Task: estimate the DFT (PBEsol) result for NiAs-type zirconium monotelluride (space group P6<sub>3</sub>/mmc).
Answer: theoretical energy band gap 0.00 eV

Task: estimate the DFT-LDA result for the (100) surface plane of AlCoPt (space group I4mm) (4.1 Å thick layer) (remark: doubtful: it includes the strain energy of another functional's geometry).
Answer: surface formation energy 2.48 J m⁻²

Q: What does DFT (PBEsol) give for substitutional Bi on the Ge site (site 5 of 5) in ordered Sn<sub>0.1</sub>Si<sub>0.4</sub>Ge<sub>0.5</sub> (space group Cm) (substitution level 1/15)?
A: The lattice parameter a is 13.32 Å, the b is 4.038 Å, the average of the 4 shortest interatomic distances from the doping site is 2.728 Å and the volume change per atom is 2.019 %.

Task: estimate the SevenNet-l3i5 (machine-learned potential) result for Ga<sub>2</sub>PbO<sub>4</sub> (space group Ama2).
Answer: formation energy -1.67 eV per atom

Task: estimate the PBE+D3(BJ) result for a 2D sheet of Sb<sub>2</sub>STe<sub>2</sub> (space group R3m) (number of layers: 1).
Answer: formation energy -0.09 eV per atom

Q: What does DFT (PBE) give for the (001) surface plane of NbTi<sub>2</sub>N<sub>3</sub> (space group Immm) (4.6 Å thick layer)?
A: The WF is 3.35 eV.

Q: What does DFT (PBEsol) give for ordered Na<sub>0.5</sub>Li<sub>0.5</sub>TaO<sub>3</sub> (space group R3)?
A: The bulk modulus B<sub>0</sub> is 121 GPa.

Q: What does r2SCAN+D4 give for substitutional Si in diamond (carbon) (substitution level 1/32) (remark: doubtful: it includes the strain energy of another functional's geometry)?
A: The substitution energy is 3.72 eV.

Task: estimate the PET-OMAD-S (machine-learned potential) result for the (010) surface plane of WNbO<sub>4</sub> (space group Cmmm) (7.1 Å thick layer).
Answer: surface formation energy 1.09 J m⁻²

Q: What does DFT (PBEsol) give for SrCaPt2Cd (space group Imm2)?
A: The formation energy is -0.72 eV per atom.

Task: estimate the PBE+D3(BJ) result for HgCs<sub>2</sub>TeS (space group Pmc2<sub>1</sub>).
Answer: hole effective mass m<sub>h</sub>* harmonically averaged over directions 1.132 mₑ

Task: estimate the DFT-LDA result for the (110) surface of B2 PtAl (space group Pm-3m) (6.6 Å film).
Answer: electronic density of states near the Fermi level (within about 0.2 eV) 0.374 states/eV per atom

Q: What does DFT-LDA give for a 2D sheet of epsilon-gallium telluride (number of layers: 1)?
A: The conduction band minimum below the vacuum level is 3.85 eV.

Q: What does MACE-MPA-0 (machine-learned potential) give for the (010) surface plane of zinc metatitanate (space group Pna2<sub>1</sub>) (10.2 Å thick layer)?
A: The surface formation energy is 1.06 J m⁻².

Experiment gives SiO2 (amorphous) an ionisation energy of 9.4 eV.
Q: What does DFT (PBEsol) give for the (110) surface plane of silica (space group I-4) (12.5 Å thick layer)?
A: The IP is 8.12 eV.

Task: estimate the DFT (PBE) result for Hf1 Sn1 Te4 (space group I-4, #82) (ε_biaxial = -1.2%, strain plane (001)).
Answer: lattice parameter a 6.406 Å and c-axis length 11.81 Å

Task: estimate the HSE06@PBE result for the (001) surface plane of ordered Hf<sub>0.5</sub>Zr<sub>0.5</sub>O<sub>2</sub> (space group P2<sub>1</sub>/c) (8.0 Å thick layer).
Answer: conduction band minimum below the vacuum level 2.36 eV

Q: What does DFT (PBE) give for the (001) surface plane of WCoP (space group Pnma) (13.5 Å thick layer)?
A: The electronic density of states near the Fermi level (within about 0.2 eV) is 0.683 states/eV per atom.

Task: estimate the PET-OMAD-S (machine-learned potential) result for substitutional Sc on the Zr site in ZrBeB (space group P-6m2) (substitution level 1/8).
Answer: substitution energy 0.85 eV

Task: estimate the DFT (PBEsol) result for the (001) surface plane of potassium chloride (6.2 Å thick layer) (remark: doubtful).
Answer: mean NN distance 3.085 Å and separation of the closest pair of atoms 3.085 Å

Task: estimate the HSEsol result for substitutional Zr on the Nb site (site 4 of 4) in Nb<sub>4</sub>Ta<sub>2</sub>AsP<sub>5</sub> (space group Imm2) (12.5% Zr-doped).
Answer: theoretical energy gap between occupied and unoccupied states 0.000 eV

Task: estimate the PBE+D3(BJ) result for a 2D sheet of HfSTe (space group P3m1) (4 ML) (remark: doubtful).
Answer: WF 4.63 eV

Q: What does r2SCAN meta-GGA give for sodium tantalate (space group R-3) (remark: doubtful)?
A: The hole effective mass m<sub>h</sub>* harmonically averaged over directions is 2.363 mₑ.

Task: estimate the DFT (PBEsol) result for Hg<sub>3</sub>Cd<sub>3</sub>STe<sub>5</sub> (space group Cm).
Answer: lattice parameter a 16.79 Å, b 4.511 Å and c-axis length 10.77 Å